Simulation summary

Compound  Symmetry  Case  Functional  Electronic DOS in a window of about ±0.4 eV centered on the Fermi energy [states/eV per atom]
vacancy-ordered double perovskite Rb2WCl6  -  -  PBEsol+SOC  0.669
ReMoS2Te2  P3m1  Bi substituting for Te (next to 3 Re), 1 in 8  PBE+D3(BJ)  0.319
Co2Ni2Si7Ge  Fmm2  -  DFT-PBEsol  0.229
La2Pt3AuSi4  C2  Ge incorporated on the Si sublattice (site 1 of 2), 1 in 12  DFT-PBE  0.413